DFT results

HSE06 with spin-orbit coupling run on monoclinic CsGeI₂Br (Pc) finished: uniaxial spin fraction at the CB edge (HSE06) = 100 %, CBM spin splitting (HSE06) = 19 meV, energy gap Eg from the HSE06 hybrid functional with spin–orbit interaction = 1.03 eV, proportion of spin along one axis at the top of the valence band (HSE06 functional) = 66 %, valence-band-edge spin splitting calculated with HSE06 = 1 meV, Rashba spin-orbit coupling parameter at the bottom of the conduction band in HSE06 = 1.01 eV Å